Relaxed structures from a DFT study of these cases:
- an O vacancy with 2 N in place of 2 O beside it near the interface of amorphous Al2O3 on amorphous SiO2
- an O vacancy near the interface of amorphous Al2O3 on amorphous SiO2

They can include metastable forms and reference structures, such as a clean host or a free molecule. Learned potentials proposed many of the starting structures, and made any amorphous part.

A periodic cell (Al52N2O145Si35), relaxed in r2SCAN:
234
Lattice="11 0 0 0 11 0 0 0 24.3453" pbc="T T T"
Al 2.416 2.828 0.037
Al 5.399 1.067 0.059
O 0.848 2.027 0.189
O 3.893 8.963 0.201
Si 6.968 7.494 0.26
O 4.07 2.186 0.404
O 2.954 6.098 0.354
Si 8.737 5.248 0.453
Al 5.843 4.885 0.617
O 2.122 10.629 0.596
Al 0.406 0.398 0.821
Al 10.416 2.921 0.798
O 9.602 1.424 1.227
O 7.503 4.43 1.177
O 5.911 6.614 1.182
Al 9.746 7.801 1.184
O 7.982 8.381 1.215
O 1.714 8.147 1.526
Al 3.645 10.255 1.512
O 5.1 0.244 1.661
O 2.472 3.496 1.697
O 9.39 6.111 1.693
Al 2.273 6.485 1.89
Al 4.065 2.936 2.111
O 5.287 4.145 2.091
O 10.757 3.61 2.383
Al 8.478 1.306 2.576
O 10.389 8.556 2.575
O 0.441 10.902 2.551
O 1.075 5.593 2.819
Al 7.318 9.13 2.831
Al 1.123 9.247 2.821
O 7.453 10.881 2.779
Al 5.296 6.865 2.921
O 5.698 8.539 2.939
O 7.026 2.318 3.03
Al 7.021 4.185 3.031
Al 10.193 5.218 3.034
Al 1.412 3.75 3.095
O 2.947 9.954 3.086
Al 5.865 0.894 3.22
O 3.54 6.594 3.201
O 4.311 1.964 3.56
O 8.641 4.466 3.757
O 1.483 2.092 3.922
O 6.222 5.682 3.911
Al 0.218 0.909 3.963
O 9.522 1.467 4.006
O 8.244 8.368 4.077
O 2.722 4.123 4.271
Al 10.084 8.041 4.324
O 10.154 6.293 4.431
O 0.913 8.554 4.426
Al 3.762 10.307 4.595
O 5.455 10.832 4.631
Al 2.984 5.774 4.745
Al 3.034 2.372 4.89
O 2.909 0.55 5.529
Al 9.361 2.451 5.475
O 10.746 3.532 5.52
Al 9.099 5.237 5.474
O 0.185 10.936 5.455
O 3.482 8.833 5.552
O 4.331 5.699 5.818
Al 6.139 5.967 5.767
Al 7.851 8.223 5.842
Al 1.781 8.334 5.879
O 7.883 6.41 5.973
O 9.741 8.584 6.05
O 1.924 6.6 6.087
Al 6.332 0.04 6.198
O 8.318 3.675 6.161
O 7.788 10.049 6.194
O 6.001 7.756 6.338
Al 9.597 10.401 6.412
O 6.4 1.685 6.527
O 3.344 3.028 6.538
Al 1.551 0.141 6.566
O 9.438 1.228 6.739
Al 4.571 8.576 6.899
O 6.057 4.577 6.98
O 10.147 5.596 7.013
Al 7.013 3.131 7.18
Al 10.896 4.03 7.175
Al 4.315 4.465 7.228
O 1.601 9.478 7.262
O 5.295 10.119 7.344
O 1.23 1.457 7.678
O 1.482 4.328 7.822
Al 1.848 6.046 7.814
Al 2.49 2.833 8.166
O 10.105 10.424 8.169
Al 10.468 1.281 8.276
O 3.548 5.829 8.321
Al 9.827 6.723 8.308
O 10.123 3.07 8.459
O 3.664 8.321 8.478
O 8.56 7.992 8.722
O 4.205 3.397 8.757
N 0.669 7.078 8.848
O 7.415 2.89 8.909
Al 1.985 8.986 8.977
Al 5.921 10.012 8.974
O 7.463 10.792 9.028
O 8.648 5.568 9.201
Al 8.886 9.697 9.213
Al 4.52 6.891 9.402
Al 8.901 3.796 9.526
O 5.856 5.667 9.707
Al 7.375 6.747 9.667
O 5.955 8.344 9.724
O 2.315 10.677 9.736
O 5.18 0.362 9.863
Al 6.873 1.422 9.932
O 1.892 2.702 9.871
O 10.818 0.999 10.146
Al 4.891 4.023 10.253
Al 1.496 1.191 10.68
Al 0.66 6.994 10.699
Al 3.791 10.792 10.74
O 8.377 1.551 10.841
O 1.886 8.323 10.766
O 9.315 10.021 10.86
O 9.833 4.089 11.003
O 5.927 2.686 11.053
O 4.023 6.872 11.071
Si 9.578 0.554 11.19
Al 1.831 3.84 11.257
O 7.606 7.396 11.32
O 10.236 7.585 11.383
N 3.594 4.033 11.556
Al 6.107 8.59 11.647
O 4.16 9.301 11.623
Si 3.166 8.013 11.754
O 2.872 0.772 11.88
O 1.258 5.602 11.856
O 6.601 10.293 11.905
O 1.005 2.521 12.188
Si 8.956 7.349 12.297
O 7.656 4.008 12.382
Si 9.21 4.379 12.458
Si 6.487 2.966 12.6
O 10.146 0.836 12.683
O 9.192 5.898 12.967
Si 3.823 3.855 13.197
O 2.508 7.542 13.153
Si 6.359 0.065 13.311
O 6.947 1.579 13.281
Si 10.863 2.152 13.319
O 5.993 8.055 13.303
Si 1.829 6.079 13.427
Si 3.305 0.912 13.489
O 5.413 3.768 13.51
O 8.635 8.392 13.478
O 4.761 0.264 13.571
O 9.956 3.455 13.553
O 3.256 2.461 13.882
O 2.914 5.006 13.949
Si 7.193 8.579 14.24
O 2.267 0.035 14.356
O 0.641 6.225 14.501
O 7.009 10.192 14.509
O 0.376 1.743 14.781
Si 1.2 0.543 15.479
O 7.264 7.765 15.606
Si 0.08 6.369 16.036
O 0.237 10.367 15.982
O 9.774 5.453 16.339
O 10.648 7.9 16.329
O 2.023 1.116 16.725
O 1.246 5.909 17.043
Si 10.8 9.299 17.119
Si 6.927 7.742 17.169
O 5.473 7.082 17.388
O 8.276 1.053 17.607
O 7.025 9.302 17.684
O 1.607 3.447 17.777
Si 8.959 5.421 17.755
O 7.892 6.626 17.826
O 3.106 7.891 17.825
O 8.359 3.893 17.888
O 9.478 9.78 17.896
Si 1.922 1.913 18.111
Si 1.919 4.979 18.175
O 3.507 5.333 18.166
Si 8.062 10.491 18.178
Si 4.205 6.799 18.312
O 0.862 9.145 18.311
Si 8.152 2.419 18.551
O 3.335 1.813 18.896
Si 2.328 8.849 18.853
O 9.954 5.855 18.955
O 3.157 10.215 18.97
O 0.822 1.174 19.081
O 6.649 2.244 19.163
O 1.297 5.197 19.665
O 7.534 10.807 19.7
Si 3.509 0.509 19.849
O 9.196 2.312 19.812
O 4.58 7.038 19.881
Si 6.498 0.982 20.187
O 5.021 0.385 20.295
Si 10.835 5.571 20.28
O 2.277 8.106 20.291
Si 0.876 1.022 20.717
O 2.425 0.648 21.076
O 9.943 4.495 21.091
Si 3.567 7.498 21.076
Si 9.86 2.911 21.176
O 0.411 2.446 21.311
O 0.053 6.692 21.39
O 10.835 10.985 21.37
O 6.788 1.557 21.645
O 4.253 8.716 21.904
O 3.255 6.272 22.049
O 9.81 8.783 22.098
O 9.048 2.437 22.496
Si 10.96 7.743 22.592
Si 9.964 10.307 22.573
Si 7.839 1.408 22.844
O 1.419 8.401 22.84
O 8.491 10.933 22.777
O 2.487 4.005 23.159
O 5.11 10.831 23.249
Si 3.404 5.314 23.347
Si 4.902 9.263 23.253
O 4.971 4.879 23.517
O 6.262 8.424 23.541
O 7.871 6.323 23.898
O 10.686 10.308 24.025
O 10.463 7.271 24.06
O 7.002 1.702 24.196
O 9.794 4.245 24.212
Al 2.063 8.931 24.309

A periodic cell (Al52N2O145Si35, charge -1, net moment 1 μB), relaxed in r2SCAN:
234
Lattice="11 0 0 0 11 0 0 0 24.3453" pbc="T T T"
Al 5.418 1.097 0.071
Al 2.457 2.898 0.081
O 0.909 2.067 0.205
O 3.968 8.972 0.212
Si 7.031 7.527 0.272
O 4.099 2.231 0.414
Si 8.779 5.269 0.446
O 2.997 6.157 0.374
Al 5.876 4.926 0.605
O 2.183 10.624 0.583
Al 0.494 0.417 0.781
Al 10.468 2.954 0.806
O 7.534 4.45 1.144
O 9.615 1.477 1.193
O 5.976 6.642 1.192
Al 9.818 7.818 1.201
O 8.064 8.416 1.207
Al 3.696 10.267 1.531
O 1.809 8.178 1.574
O 5.119 0.296 1.675
O 9.444 6.131 1.678
O 2.515 3.529 1.759
Al 2.339 6.508 1.944
Al 4.108 2.956 2.143
O 5.317 4.167 2.06
O 10.823 3.643 2.387
Al 8.483 1.378 2.528
O 0.499 10.964 2.52
O 10.484 8.596 2.564
O 7.483 10.943 2.748
Al 7.397 9.199 2.793
O 1.129 5.62 2.862
O 5.792 8.579 2.873
Al 1.199 9.304 2.856
O 7.026 2.36 3.013
Al 7.022 4.211 3.014
Al 10.233 5.241 3.035
Al 5.343 6.918 2.951
O 2.991 10.019 3.104
Al 5.889 0.929 3.242
Al 1.462 3.797 3.174
O 3.601 6.604 3.253
O 4.345 2.017 3.61
O 8.645 4.519 3.694
Al 0.204 0.982 3.911
O 9.533 1.586 3.939
O 6.182 5.654 3.914
O 1.487 2.156 4.016
O 8.377 8.526 4.06
Al 10.18 8.102 4.327
O 2.793 4.148 4.378
O 10.13 6.365 4.379
O 0.961 8.64 4.475
Al 3.791 10.324 4.649
O 5.475 10.867 4.625
Al 3.031 5.818 4.846
Al 3.088 2.402 4.978
Al 9.364 2.562 5.411
O 10.678 3.74 5.446
Al 9.061 5.293 5.418
O 0.058 10.993 5.378
O 2.893 0.593 5.539
O 3.559 8.832 5.504
Al 6.116 5.981 5.747
Al 7.744 8.257 5.717
O 7.847 6.468 5.899
O 5.97 7.836 5.882
Al 1.917 8.376 5.929
O 1.891 6.617 6.012
O 8.256 3.724 6.072
O 4.297 5.831 6.054
Al 6.273 0.007 6.238
O 9.79 8.527 6.153
O 7.783 10.054 6.189
Al 9.535 10.51 6.414
Al 1.45 0.19 6.48
O 6.388 1.653 6.572
O 9.354 1.346 6.682
O 3.422 3.016 6.735
O 6.06 4.556 6.911
O 10.033 5.777 6.937
Al 4.631 8.338 6.916
Al 10.872 4.3 7.1
Al 7.028 3.118 7.154
O 1.45 9.594 7.155
O 5.223 10.027 7.29
O 1.06 1.553 7.515
Al 4.398 4.448 7.455
Al 10.123 7.378 7.603
O 1.478 4.513 7.658
Al 2.116 6.292 7.846
Al 2.159 2.904 8.003
O 3.199 7.997 7.955
O 10.01 10.587 8.149
Al 10.351 1.438 8.238
O 10.108 3.262 8.347
N 0.671 7.322 8.608
O 8.812 8.121 8.586
O 3.523 5.542 8.658
O 5.99 7.93 8.699
Al 1.838 8.854 8.835
O 7.425 3.02 8.918
O 8.165 5.565 8.914
Al 5.869 9.678 8.883
O 4.732 3.554 9.065
Al 7.487 7.084 9.189
Al 8.843 4.06 9.321
Al 9.016 9.711 9.301
O 7.386 10.36 9.34
O 1.964 2.67 9.722
O 2.148 10.477 9.699
O 5.066 10.889 9.922
O 10.774 1.158 10.083
Al 6.124 3.349 10.056
Al 4.177 4.996 10.252
Al 0.575 6.719 10.476
Al 1.49 1.218 10.6
O 1.999 7.83 10.637
Al 6.715 0.446 10.712
Al 3.593 10.478 10.739
O 8.269 1.284 10.806
O 5.986 4.937 10.846
O 9.624 10 10.893
O 9.392 4.01 10.954
O 7.456 7.283 11.002
Al 1.55 3.978 11.078
Si 9.632 0.574 11.177
O 4.337 6.687 11.157
O 10.114 7.365 11.158
O 5.953 2.139 11.375
N 3.292 4.11 11.566
Si 3.209 7.739 11.724
O 3.914 9.148 11.749
O 2.774 0.655 11.794
Al 6.009 6.476 11.768
O 0.95 2.521 12.035
Si 8.807 7.262 12.035
O 0.953 5.528 12.05
O 6.539 10.446 12.098
Si 8.979 4.272 12.472
O 10.094 0.952 12.682
O 8.714 5.824 12.785
Si 6.301 2.673 12.942
O 7.632 3.521 12.887
O 2.589 7.26 13.14
Si 3.558 3.75 13.161
O 8.474 8.309 13.226
Si 10.871 2.26 13.251
O 6.078 7.214 13.326
Si 3.085 0.732 13.425
O 5.169 3.702 13.481
O 10.1 3.651 13.457
Si 1.677 5.955 13.485
Si 6.046 10.839 13.55
O 4.437 10.955 13.715
O 3.107 2.287 13.78
O 6.531 1.373 13.879
O 2.644 4.783 14.071
Si 7.103 8.174 14.124
O 1.931 10.959 14.257
O 6.559 9.665 14.527
O 0.565 6.34 14.599
O 0.296 1.865 14.758
Si 1.022 0.596 15.439
O 7.432 7.538 15.575
Si 0.051 6.453 16.123
O 0.017 10.506 16.065
O 9.765 5.506 16.421
O 10.605 7.976 16.458
O 1.961 1.131 16.637
O 1.222 5.995 17.133
Si 6.987 7.696 17.11
Si 10.768 9.389 17.213
O 5.494 7.103 17.327
O 8.288 1.044 17.646
O 7.106 9.281 17.569
O 1.618 3.487 17.717
Si 8.964 5.437 17.831
O 3.133 7.905 17.793
O 8.389 3.896 17.933
O 7.872 6.617 17.934
Si 1.896 1.939 18.019
O 9.506 9.8 18.127
Si 1.929 5.003 18.18
O 3.52 5.357 18.161
Si 8.049 10.478 18.205
Si 4.239 6.819 18.273
O 0.953 9.284 18.292
Si 8.166 2.419 18.575
O 3.306 1.815 18.809
Si 2.399 8.892 18.82
O 3.304 10.213 18.926
O 0.784 1.228 19.001
O 9.963 5.865 19.033
O 6.654 2.27 19.17
O 1.321 5.155 19.691
O 7.407 10.781 19.684
Si 3.501 0.543 19.795
O 4.615 7.065 19.847
O 9.189 2.311 19.855
Si 6.474 1.024 20.203
Si 10.876 5.56 20.328
O 2.332 8.16 20.269
O 4.968 0.538 20.375
Si 0.838 1.025 20.629
O 2.373 0.614 20.979
O 9.975 4.494 21.148
Si 3.618 7.535 21.055
Si 9.88 2.909 21.206
O 0.432 2.437 21.29
O 10.774 10.997 21.259
O 0.135 6.679 21.434
O 6.842 1.586 21.648
O 4.327 8.732 21.899
O 3.29 6.319 22.043
O 9.878 8.784 22.092
O 9.1 2.414 22.537
Si 9.986 10.326 22.523
Si 0.038 7.767 22.605
O 1.495 8.432 22.846
O 8.495 10.908 22.756
Si 7.873 1.397 22.858
O 2.51 4.071 23.195
Si 4.96 9.286 23.257
O 5.144 10.857 23.259
Si 3.436 5.377 23.357
O 5.003 4.94 23.506
O 6.328 8.462 23.551
O 7.934 6.365 23.894
O 10.747 10.401 23.945
O 10.557 7.32 24.082
O 7.033 1.699 24.205
O 9.846 4.274 24.209
Al 2.146 8.909 24.332

A periodic cell (Al52N2O145Si35, charge -3, net moment 1 μB), relaxed in r2SCAN:
234
Lattice="11 0 0 0 11 0 0 0 24.3453" pbc="T T T"
Al 2.278 8.813 0.018
Al 5.442 0.967 0.09
Al 2.533 2.802 0.114
O 4.127 8.951 0.146
O 0.991 1.99 0.234
Si 8.931 5.271 0.353
O 3.25 5.964 0.41
O 4.154 2.1 0.454
Al 5.944 4.984 0.55
Al 0.371 0.367 0.81
Al 10.595 2.933 0.827
O 6.152 6.682 0.839
O 1.788 10.286 0.753
O 7.655 4.488 1.029
O 8.185 8.451 0.971
Al 9.923 7.835 1.093
O 9.694 1.475 1.2
O 5.345 0.11 1.646
O 9.586 6.145 1.596
O 2.064 7.987 1.559
O 2.639 3.507 1.764
Al 4.528 9.548 1.828
O 5.465 4.115 1.974
Al 2.599 6.399 1.977
Al 4.236 2.934 2.111
O 10.98 3.652 2.372
O 10.666 8.683 2.355
Al 8.585 1.326 2.533
Al 1.429 9.431 2.545
O 0.528 0.075 2.619
O 5.807 8.548 2.562
Al 7.511 9.147 2.567
O 7.622 10.877 2.758
Al 7.191 4.191 2.869
O 1.306 5.596 2.884
O 7.136 2.326 2.961
Al 10.382 5.26 2.964
O 3.251 9.874 2.966
Al 5.972 0.906 3.204
Al 1.624 3.819 3.186
O 3.791 6.619 3.314
O 4.435 1.964 3.547
O 8.815 4.505 3.616
O 8.49 8.323 3.709
Al 5.49 7.113 3.755
O 6.421 5.538 3.852
Al 0.273 1.052 4.009
O 9.576 1.618 3.957
O 1.528 2.261 4.095
Al 10.353 8.177 4.11
O 10.292 6.408 4.316
O 1.123 8.689 4.271
O 3.002 4.157 4.415
O 5.492 10.805 4.514
Al 3.812 10.261 4.578
Al 3.279 5.811 4.883
Al 3.16 2.311 4.959
O 6.232 8.2 5.056
Al 9.17 2.644 5.346
O 2.825 0.424 5.371
Al 9.286 5.362 5.399
Al 8.009 8.29 5.443
O 3.599 8.731 5.421
O 0.144 0.047 5.454
O 10.506 3.79 5.511
O 4.822 6.352 5.614
Al 6.488 5.425 5.663
Al 1.911 8.343 5.771
O 9.826 8.704 5.78
O 7.942 3.864 5.884
O 7.922 6.49 5.926
O 7.852 10.062 6.008
O 2.117 6.592 6.092
Al 6.334 10.919 6.107
Al 9.577 10.524 6.262
O 6.427 1.573 6.377
Al 5.004 8.125 6.353
Al 1.534 0.169 6.544
O 9.313 1.423 6.607
O 3.362 2.558 6.64
O 5.713 4.364 6.849
O 10.236 5.739 6.974
Al 6.873 3.024 7.125
O 5.289 9.846 7.065
Al 10.932 4.128 7.175
O 1.644 9.472 7.164
O 1.071 1.46 7.648
O 1.562 4.308 7.767
Al 1.902 6.051 7.841
O 9.859 10.559 8.037
Al 2.539 2.758 8.123
Al 10.314 1.391 8.181
Al 4.933 4.838 8.333
Al 9.883 6.889 8.256
O 10.06 3.207 8.374
O 3.559 6.06 8.445
O 8.523 8.105 8.511
N 0.711 7.249 8.747
O 7.319 3.252 8.762
Al 5.398 9.829 8.804
Al 1.687 8.901 8.913
O 4.155 3.472 9.03
Al 8.59 9.805 9.011
O 7.008 10.652 9.036
O 8.755 5.758 9.135
O 5.971 6.037 9.077
O 3.515 8.782 9.197
Al 8.765 3.977 9.355
Al 4.56 7.231 9.385
Al 7.43 6.954 9.474
O 2.375 2.082 9.832
O 5.947 8.415 9.766
O 4.695 0.022 9.921
O 10.544 1.125 10.047
O 1.666 10.357 9.977
Al 6.394 0.571 10.549
Al 3.852 2.823 10.623
Al 0.656 6.527 10.599
O 9.159 9.962 10.64
Al 1.264 1.045 10.729
Al 3.322 10.168 10.698
O 7.97 1.302 10.886
Si 9.34 0.494 11.047
O 9.369 3.896 10.972
O 1.93 7.646 11.108
O 4.52 6.861 11.186
O 7.543 7.323 11.228
O 5.402 2.083 11.344
O 10.192 7.234 11.269
Al 1.343 4.188 11.57
Al 5.883 8.3 11.649
O 2.674 0.419 11.95
N 3.131 3.81 11.934
O 3.945 9.052 11.95
O 6.333 10.258 11.916
O 0.72 2.41 12.034
Si 3.261 7.55 11.984
Si 8.898 7.13 12.181
O 7.2 3.799 12.394
Si 8.772 4.159 12.416
O 9.967 0.641 12.543
Si 6.132 2.685 12.735
O 8.839 5.684 12.921
O 0.871 5.165 12.975
Si 10.599 2.001 13.174
O 6.062 7.908 13.347
O 2.916 6.94 13.428
O 8.7 8.212 13.392
Si 6.165 10.871 13.444
Si 3.091 0.511 13.542
O 6.754 1.378 13.466
O 9.549 3.182 13.46
Si 3.483 3.506 13.537
O 5.093 3.386 13.742
O 4.585 10.963 13.822
O 2.952 2.032 14.042
Si 1.901 5.797 14.011
Si 7.303 8.412 14.21
O 7.035 10.009 14.496
O 2.007 10.692 14.452
O 0.156 1.583 14.629
O 2.861 4.603 14.586
O 1.011 6.536 15.143
Si 0.982 0.474 15.443
O 7.426 7.673 15.639
O 10.976 10.448 16.183
Si 0.164 6.533 16.482
O 1.836 1.202 16.6
O 9.941 5.467 16.571
O 10.499 7.978 16.765
Si 7.055 7.701 17.192
O 5.594 7.026 17.407
Si 10.762 9.427 17.409
O 8.3 1.056 17.74
O 1.631 3.562 17.721
O 1.19 6.175 17.672
O 7.17 9.271 17.699
O 3.258 7.907 17.797
O 8.378 3.89 17.92
Si 9.032 5.394 17.916
Si 1.823 1.986 17.983
O 7.995 6.628 17.958
O 3.551 5.34 18.304
Si 4.312 6.788 18.332
Si 8.055 10.511 18.342
Si 1.963 4.984 18.414
O 1.046 9.332 18.374
O 9.543 9.883 18.365
Si 8.154 2.45 18.631
O 3.235 1.776 18.75
Si 2.491 8.854 18.845
O 0.69 1.317 18.959
O 3.423 10.157 18.986
O 6.622 2.332 19.175
O 9.96 5.703 19.2
Si 3.459 0.547 19.782
O 7.307 10.85 19.756
O 9.145 2.413 19.933
O 1.351 4.918 19.922
O 4.713 7.033 19.894
O 2.393 8.035 20.242
Si 6.407 1.13 20.254
O 4.887 0.703 20.433
Si 10.916 5.467 20.484
Si 0.753 1.02 20.571
O 2.276 0.562 20.902
Si 3.674 7.467 21.084
O 10.646 10.991 21.094
O 0.408 2.397 21.327
Si 9.867 2.899 21.32
O 10 4.485 21.384
O 0.243 6.69 21.435
O 6.81 1.736 21.669
O 4.349 8.72 21.849
O 9.967 8.77 22.042
O 3.383 6.248 22.076
Si 9.9 10.337 22.405
O 8.357 10.836 22.518
O 9.108 2.323 22.618
Si 0.187 7.826 22.569
Si 7.834 1.337 22.846
O 1.653 8.476 22.794
O 2.611 3.95 23.191
Si 5.083 9.269 23.152
O 5.224 10.841 23.15
Si 3.58 5.229 23.346
O 6.499 8.485 23.296
O 5.135 4.75 23.409
O 8.242 6.382 23.696
O 10.566 10.585 23.816
O 10.772 7.36 24.043
O 7.069 1.562 24.236
O 10.008 4.239 24.196
Si 7.215 7.499 24.338

A periodic cell (Al52N2O145Si35, charge -4), relaxed in r2SCAN:
234
Lattice="11 0 0 0 11 0 0 0 24.3453" pbc="T T T"
Si 7.215 7.544 -0.001
Al 5.41 0.988 0.097
Al 2.521 2.827 0.091
O 0.953 2.058 0.19
O 4.182 8.925 0.167
O 4.161 2.169 0.433
Si 8.893 5.302 0.365
O 3.165 6.039 0.392
O 2.122 10.607 0.446
Al 5.906 5.047 0.571
Al 0.574 0.378 0.741
Al 10.543 2.946 0.816
O 6.124 6.745 0.822
O 7.606 4.526 1.024
O 8.171 8.479 1.006
Al 9.907 7.855 1.146
O 9.652 1.499 1.179
O 2.008 8.142 1.511
O 9.528 6.166 1.621
O 5.291 0.141 1.652
O 2.607 3.536 1.733
Al 2.513 6.501 1.944
Al 4.481 9.58 1.858
O 5.42 4.181 1.992
Al 4.206 2.983 2.101
O 10.941 3.669 2.358
O 0.634 0.003 2.53
Al 8.548 1.345 2.503
O 10.647 8.643 2.455
O 5.755 8.575 2.61
Al 7.462 9.16 2.612
Al 1.4 9.335 2.747
O 7.586 10.895 2.742
O 1.239 5.644 2.822
O 7.101 2.353 2.931
Al 7.145 4.226 2.88
Al 10.324 5.258 2.973
O 3.21 9.844 3.033
Al 1.579 3.843 3.147
Al 5.938 0.947 3.197
O 3.694 6.68 3.295
O 4.405 2.006 3.53
O 8.775 4.481 3.605
Al 5.392 7.16 3.832
O 8.436 8.336 3.758
Al 0.28 1.002 3.933
O 9.583 1.582 3.914
O 6.403 5.599 3.852
O 1.512 2.235 4.002
Al 10.284 8.13 4.188
O 10.238 6.372 4.345
O 2.919 4.175 4.38
O 1.086 8.605 4.371
O 5.477 10.833 4.484
Al 3.827 10.245 4.65
Al 3.114 2.311 4.918
Al 3.212 5.819 4.864
O 6.169 8.223 5.137
Al 9.204 2.614 5.323
O 0.135 -0.001 5.389
O 2.786 0.425 5.351
Al 9.226 5.326 5.429
O 10.553 3.753 5.475
O 4.755 6.343 5.549
Al 7.941 8.303 5.497
O 3.583 8.717 5.476
Al 6.4 5.532 5.672
O 9.773 8.687 5.83
O 8.045 3.874 5.918
O 7.889 6.497 5.948
Al 1.919 8.306 5.86
O 7.82 10.087 6.024
Al 6.326 0.005 6.074
O 2.084 6.554 6.123
O 6.528 1.671 6.196
Al 9.558 10.519 6.257
Al 1.503 0.139 6.522
Al 4.988 8.192 6.53
O 9.352 1.395 6.583
O 3.343 2.58 6.593
O 5.738 4.396 6.848
O 10.214 5.698 6.97
O 5.16 10.11 7.016
Al 6.913 3.068 7.081
Al 10.933 4.097 7.149
O 1.603 9.464 7.198
O 1.068 1.434 7.626
O 1.549 4.271 7.78
Al 1.909 6.007 7.875
O 9.862 10.544 8.031
Al 2.546 2.733 8.1
Al 10.317 1.372 8.176
Al 9.872 6.852 8.25
O 10.059 3.183 8.358
Al 4.946 4.809 8.363
O 3.553 5.99 8.475
O 8.533 8.076 8.519
O 7.323 3.215 8.738
Al 5.415 9.779 8.721
N 0.693 7.211 8.753
O 4.175 3.404 9.008
Al 1.643 8.879 8.957
Al 8.592 9.777 8.999
O 7.021 10.627 8.995
O 8.754 5.732 9.142
O 5.988 5.99 9.109
Al 4.612 7.287 9.198
Al 8.761 3.953 9.339
O 3.439 8.776 9.267
Al 7.42 6.937 9.482
O 2.362 2.061 9.816
O 5.975 8.428 9.81
O 4.709 10.967 9.896
O 10.531 1.116 10.043
O 1.626 10.345 10.008
Al 6.382 0.504 10.526
Al 3.85 2.776 10.608
Al 0.637 6.494 10.6
O 9.165 9.935 10.629
Al 1.259 1.02 10.723
Al 3.325 10.123 10.671
O 7.951 1.259 10.882
Si 9.331 0.469 11.036
O 9.358 3.858 10.963
O 4.507 6.867 11.117
O 1.878 7.627 11.129
O 7.535 7.261 11.245
O 5.394 2.037 11.34
O 10.18 7.192 11.286
Al 1.345 4.159 11.566
Al 5.839 8.235 11.637
O 2.694 0.41 11.94
N 3.132 3.769 11.924
Si 3.252 7.52 11.934
O 6.326 10.23 11.922
O 0.717 2.38 12.03
O 3.913 9.031 11.972
Si 8.883 7.083 12.188
O 7.191 3.765 12.382
Si 8.762 4.122 12.407
O 9.96 0.612 12.535
Si 6.13 2.643 12.72
O 8.838 5.638 12.937
O 0.871 5.103 12.997
Si 10.593 1.972 13.162
O 6.047 7.871 13.348
O 2.932 6.884 13.386
O 8.691 8.168 13.402
Si 6.164 10.844 13.438
Si 3.099 0.485 13.53
O 6.76 1.35 13.47
O 9.535 3.143 13.454
Si 3.488 3.47 13.526
O 5.096 3.344 13.735
O 4.589 10.944 13.839
O 2.948 2.004 14.046
Si 1.922 5.76 13.994
Si 7.288 8.381 14.201
O 7.028 9.977 14.496
O 2.013 10.676 14.457
O 0.152 1.565 14.623
O 2.881 4.571 14.584
O 1.046 6.511 15.14
Si 0.987 0.465 15.435
O 7.414 7.651 15.641
O 10.977 10.437 16.174
Si 0.198 6.513 16.475
O 1.815 1.196 16.616
O 9.973 5.449 16.585
O 10.53 7.959 16.76
Si 7.067 7.684 17.194
O 5.61 7.011 17.437
Si 10.782 9.412 17.396
O 1.217 6.161 17.674
O 7.192 9.255 17.706
O 8.334 1.039 17.753
O 1.638 3.548 17.761
O 3.274 7.903 17.808
Si 9.066 5.391 17.931
Si 1.83 1.968 18.004
O 8.428 3.878 17.955
O 8.014 6.611 17.955
O 3.566 5.335 18.34
Si 8.083 10.489 18.348
Si 1.977 4.978 18.438
Si 4.324 6.787 18.357
O 1.069 9.337 18.356
O 9.569 9.857 18.367
O 3.257 1.766 18.75
Si 8.197 2.431 18.651
Si 2.505 8.859 18.846
O 0.719 1.29 19.004
O 3.441 10.159 18.995
O 6.665 2.316 19.194
O 9.985 5.734 19.215
Si 3.492 0.548 19.791
O 7.347 10.826 19.768
O 1.36 4.929 19.944
O 4.715 7.059 19.914
O 9.184 2.373 19.953
Si 6.452 1.108 20.269
O 2.391 8.06 20.251
O 4.928 0.694 20.424
Si 10.925 5.473 20.509
Si 0.798 1.021 20.623
O 2.33 0.581 20.93
Si 3.668 7.495 21.101
O 10.719 10.991 21.204
O 0.438 2.411 21.347
Si 9.889 2.889 21.34
O 9.992 4.476 21.373
O 0.249 6.671 21.491
O 6.86 1.7 21.684
O 4.348 8.738 21.874
O 3.356 6.265 22.062
O 9.982 8.76 22.08
Si 9.953 10.313 22.494
O 9.132 2.324 22.641
Si 0.192 7.808 22.629
O 8.422 10.841 22.609
O 1.65 8.471 22.827
Si 7.86 1.334 22.895
O 2.583 3.988 23.177
Si 5.105 9.286 23.172
O 5.223 10.86 23.152
O 6.538 8.53 23.275
O 5.088 4.808 23.436
Si 3.533 5.276 23.356
O 8.228 6.419 23.699
O 10.62 10.478 23.927
O 10.752 7.356 24.096
O 9.963 4.271 24.198
O 7.049 1.573 24.25
Al 2.334 8.985 24.324
